Task: estimate the PET-MAD-S 1.6 (machine-learned potential) result for Cu4Sn3SiP8 [C2].
Answer: shear modulus (VRH average) 22.08 GPa, polycrystalline Young's modulus (Hill) 60.59 GPa, highest Gamma-point phonon wavenumber of the calculated cell 413.6 cm⁻¹, Poisson's ratio (Voigt–Reuss–Hill average) 0.372, polycrystalline longitudinal elastic wave velocity vl 4.869 km s⁻¹ and vt (polycrystal) 2.200 km s⁻¹

Q: What does PET-OMat-S (machine-learned potential) give for Ti4Hf2Ir4Co2Al3Ga [Fmm2] (remark: doubtful: it relaxed to a cell whose proportions differ from the given one's by over 8%)?
A: The shear modulus (VRH average) is 50.05 GPa, the polycrystalline Young's modulus (Hill) is 136.2 GPa, the highest Gamma-point phonon wavenumber of the calculated cell is 394.6 cm⁻¹, the mixing energy relative to Ti2HfIr2CoAl2 and Ti2HfIr2CoGa2 in the P-4m2 structure is 0.492 meV per atom, the Poisson's ratio (Voigt–Reuss–Hill average) is 0.361 and the polycrystalline longitudinal elastic wave velocity vl is 4.604 km s⁻¹.

Q: What does PBEsol give for barium zincate [P3121]?
A: The shear modulus (VRH average) is 34.47 GPa, the polycrystalline Young's modulus (Hill) is 92.07 GPa, the C11 is 138.0 GPa, the C12 is 76.79 GPa, the C13 is 70.07 GPa and the C33 is 130.6 GPa.

Task: estimate the PET-MAD-S 1.6 (machine-learned potential) result for Hf4Ti4C5 [R3m].
Answer: shear modulus (VRH average) 120.5 GPa, polycrystalline Young's modulus (Hill) 284.0 GPa, C11 336.5 GPa, C12 69.16 GPa, C13 56.40 GPa and C33 292.4 GPa